Calculations on a freestanding (100)-oriented tetragonal HfO₂ (P42/nmc) thin film with a thickness of 12 cation layers (indices defined for lattice constants 3.6, 3.6, 5.2 Å, nothing adsorbed) with r2SCAN+rVV10 (remark: not checked against measurements; it may have no barrier to the lower form; only metastable; the k-mesh can miss a band edge) yield an electron affinity (E_vac − bulk EC), higher-E_vac face of 1.99 eV and an electron affinity (EA) based on the bulk conduction band edge, on the side where the vacuum level is lower of 1.03 eV.
With r2SCAN+rVV10, we obtain for a vacuum-separated ZrO₂ (010) slab containing 6 cation planes and constructed from the non-centrosymmetric orthorhombic structure (space group Pca2_1) (P ∥ c, 2 × (O → 2 F) per face, 27 Å² cell) (remark: not checked against measurements; it may have no barrier to the lower form; only metastable; the k-mesh can miss a band edge) an electron affinity (E_vac − bulk EC), higher-E_vac face of 5.36 eV and an electron affinity (EA) based on the bulk conduction band edge, on the side where the vacuum level is lower of 3.55 eV.
Calculations on a vacuum-separated Hf₀.₅Zr₀.₅O₂ (011) slab containing 8 cation planes and constructed from the non-centrosymmetric orthorhombic structure (space group Pca2_1) (c-axis polarization, plane-by-plane Hf/Zr alternation, 1 extra F⁻ on the + surface and as many F in place of O on the − surface per 37 Å² cell) with HSE06 on r2SCAN+rVV10 geometries (remark: not checked against measurements; the k-mesh can miss a band edge) yield a χ (bulk CBM, P⁺ surface) of 3.75 eV and a bulk-referenced electron affinity (negative polarization face) of 1.55 eV.